Simulation summary

- neutral Br atom interacting with a neutral Au atom in vacuum, lowest electronic state found, classical scattering by the repulsive part of the potential, by centre-of-mass energy: scalar-relativistic Hartree-Fock (remark: not checked against measurements) momentum-transfer cross section at 100 eV 4.98 Å², momentum-transfer cross section at 300 eV 3.27 Å², momentum-transfer cross section at 1000 eV 1.88 Å², momentum-transfer cross section at 3000 eV 1.03 Å²
- neutral B atom interacting with a neutral Bi atom in vacuum, lowest electronic state found, classical scattering by the repulsive part of the potential, by centre-of-mass energy: scalar-relativistic LDA (remark: not checked against measurements) momentum-transfer cross section at 100 eV 2.89 Å², momentum-transfer cross section at 300 eV 1.67 Å², momentum-transfer cross section at 1000 eV 0.809 Å², momentum-transfer cross section at 3000 eV 0.365 Å²
- neutral Al atom interacting with a neutral Nb atom in vacuum, lowest electronic state found, classical scattering by the repulsive part of the potential, by centre-of-mass energy: scalar-relativistic r2SCAN (remark: not checked against measurements) momentum-transfer cross section at 100 eV 3.78 Å², momentum-transfer cross section at 300 eV 2.18 Å², momentum-transfer cross section at 1000 eV 1.04 Å², momentum-transfer cross section at 3000 eV 0.494 Å²
- an isolated pair of neutral P and Ru atoms, lowest electronic state found, classical scattering by the repulsive part of the potential, by centre-of-mass energy: scalar-relativistic PBE0 (remark: not checked against measurements) momentum-transfer cross section at 100 eV 3.62 Å², momentum-transfer cross section at 300 eV 2.28 Å², momentum-transfer cross section at 1000 eV 1.16 Å², momentum-transfer cross section at 3000 eV 0.560 Å²
- neutral Si atom interacting with a neutral In atom in vacuum, lowest electronic state found, classical scattering by the repulsive part of the potential, by centre-of-mass energy: scalar-relativistic ωB97M-V (remark: not checked against measurements) momentum-transfer cross section at 100 eV 3.83 Å², momentum-transfer cross section at 300 eV 2.34 Å², momentum-transfer cross section at 1000 eV 1.21 Å², momentum-transfer cross section at 3000 eV 0.576 Å²
- neutral In atom interacting with a neutral I atom in vacuum, lowest electronic state found, classical scattering by the repulsive part of the potential, by centre-of-mass energy: scalar-relativistic CCSD(T) (remark: not checked against measurements) momentum-transfer cross section at 100 eV 5.66 Å², momentum-transfer cross section at 300 eV 3.68 Å²
- neutral Mg atom interacting with a neutral Bi atom in vacuum, lowest electronic state found, classical scattering by the repulsive part of the potential, by centre-of-mass energy: scalar-relativistic PBE0 (remark: not checked against measurements) momentum-transfer cross section at 100 eV 4.17 Å², momentum-transfer cross section at 300 eV 2.53 Å², momentum-transfer cross section at 1000 eV 1.30 Å², momentum-transfer cross section at 3000 eV 0.644 Å²
- neutral Cl atom interacting with a neutral Ba atom in vacuum, lowest electronic state found, classical scattering by the repulsive part of the potential, by centre-of-mass energy: scalar-relativistic MP2 (remark: not checked against measurements) momentum-transfer cross section at 100 eV 4.96 Å², momentum-transfer cross section at 300 eV 2.92 Å², momentum-transfer cross section at 1000 eV 1.42 Å², momentum-transfer cross section at 3000 eV 0.683 Å²
- neutral Ta atom interacting with a neutral Pt atom in vacuum, lowest electronic state found, classical scattering by the repulsive part of the potential, by centre-of-mass energy: scalar-relativistic PBE0 (remark: not checked against measurements) momentum-transfer cross section at 100 eV 5.20 Å², momentum-transfer cross section at 300 eV 3.57 Å², momentum-transfer cross section at 1000 eV 2.17 Å², momentum-transfer cross section at 3000 eV 1.29 Å²
- neutral C atom interacting with a neutral Ir atom in vacuum, lowest electronic state found, classical scattering by the repulsive part of the potential, by centre-of-mass energy: scalar-relativistic LDA (remark: not checked against measurements) momentum-transfer cross section at 100 eV 2.50 Å², momentum-transfer cross section at 300 eV 1.59 Å², momentum-transfer cross section at 1000 eV 0.809 Å², momentum-transfer cross section at 3000 eV 0.380 Å²
- an isolated pair of neutral K and Au atoms, lowest electronic state found, classical scattering by the repulsive part of the potential, by centre-of-mass energy: scalar-relativistic r2SCAN (remark: not checked against measurements) momentum-transfer cross section at 100 eV 4.40 Å², momentum-transfer cross section at 300 eV 2.75 Å², momentum-transfer cross section at 1000 eV 1.52 Å², momentum-transfer cross section at 3000 eV 0.793 Å²
- neutral As atom interacting with a neutral W atom in vacuum, lowest electronic state found, classical scattering by the repulsive part of the potential, by centre-of-mass energy: scalar-relativistic MP2 (remark: not checked against measurements; less sure, as one determinant describes the pair poorly) momentum-transfer cross section at 100 eV 4.68 Å²
- neutral Nb atom interacting with a neutral Tc atom in vacuum, lowest electronic state found, classical scattering by the repulsive part of the potential, by centre-of-mass energy: scalar-relativistic ωB97M-V (remark: not checked against measurements) momentum-transfer cross section at 100 eV 4.31 Å², momentum-transfer cross section at 300 eV 2.95 Å², momentum-transfer cross section at 1000 eV 1.74 Å², momentum-transfer cross section at 3000 eV 0.916 Å²
- an isolated pair of neutral Se and Te atoms, lowest electronic state found, classical scattering by the repulsive part of the potential, by centre-of-mass energy: scalar-relativistic PBE0 (remark: not checked against measurements) momentum-transfer cross section at 100 eV 5.03 Å², momentum-transfer cross section at 300 eV 3.15 Å², momentum-transfer cross section at 1000 eV 1.75 Å², momentum-transfer cross section at 3000 eV 0.913 Å²
- neutral H atom interacting with a neutral Mg atom in vacuum, lowest electronic state found, classical scattering by the repulsive part of the potential, by centre-of-mass energy: scalar-relativistic ωB97M-V (remark: not checked against measurements) momentum-transfer cross section at 100 eV 0.562 Å², momentum-transfer cross section at 300 eV 0.205 Å², momentum-transfer cross section at 1000 eV 0.0579 Å²
- an isolated pair of neutral V and Pd atoms, lowest electronic state found, classical scattering by the repulsive part of the potential, by centre-of-mass energy: scalar-relativistic CCSD(T) (remark: not checked against measurements; less sure, as one determinant describes the pair poorly) momentum-transfer cross section at 100 eV 3.80 Å², momentum-transfer cross section at 300 eV 2.43 Å², momentum-transfer cross section at 1000 eV 1.37 Å², momentum-transfer cross section at 3000 eV 0.714 Å²